{"compound": "Sr2GdRuO6", "space_group": "P2_1/c", "system": "T/K = 300", "method": "r²SCAN", "phonon thermal conductivity [W/mK]": 3.0, "isotopically pure κ_ph [W/mK]": 3.0, "lattice thermal conductivity at a grain size of 100 nm [W/mK]": 2.3, "lattice thermal diffusivity (D_lat) [mm²/s]": 1.2, "volumetric specific heat at constant volume [MJ/(m³ K)]": 2.45, "specific-heat-weighted anharmonic phonon linewidth in percent of frequency": 3.0}
{"compound": "BaAl(BO3)F2 (BABF)", "space_group": "P6_3/m", "system": "T/K = 300", "method": "r²SCAN", "phononic part of the thermal conductivity for heat flow along the crystallographic a axis [W/mK]": 3.1, "lattice contribution to the b-axis thermal conductivity [W/mK]": 3.1, "κ_ph ∥ c [W/mK]": 2.4}
{"compound": "Na2GeTeO6", "space_group": "P-31c", "system": "at 600 K", "method": "r²SCAN", "phonon thermal conductivity [W/mK]": 3.9, "isotopically pure κ_ph [W/mK]": 3.9, "lattice thermal conductivity at a grain size of 100 nm [W/mK]": 3.2, "lattice thermal diffusivity (D_lat) [mm²/s]": 1.2, "volumetric specific heat at constant volume [MJ/(m³ K)]": 3.18, "specific-heat-weighted anharmonic phonon linewidth in percent of frequency": 3.2}
{"compound": "Cs3Cr2Cl9", "space_group": "P63/mmc", "system": "at 300 K", "method": "r2SCAN+U+rVV10", "phononic part of the thermal conductivity for heat flow along the crystallographic a axis [W/mK]": 0.76, "lattice contribution to the b-axis thermal conductivity [W/mK]": 0.76, "κ_ph ∥ c [W/mK]": 0.66}